DFT results

Calculations on Zn₂P₂Se₆ (C2/m) with r2SCAN+rVV10 (remark: without LO-TO splitting) yield a top optical phonon of 483 cm-1.